hexagonal B₂Ni₇Y₃ in P6₃/mmc, r2SCAN structure by HSE06 + Boltzmann transport with a constant mean free path (remark: not checked against measurements) → transverse ordinary magnetoresistance Δρ/ρ_0 (three-axis mean, B × mean free path = 100 T·nm) 2.9 %, transverse ordinary magnetoresistance Δρ/ρ_0 (three-axis mean, B × mean free path = 1000 T·nm) 51 %, relative resistivity change from orbital motion in a longitudinal magnetic field, averaged over three axes at Bℓ = 100 T nm 1.5 %, relative resistivity change from orbital motion in a longitudinal magnetic field, averaged over three axes at Bℓ = 1000 T nm 20 %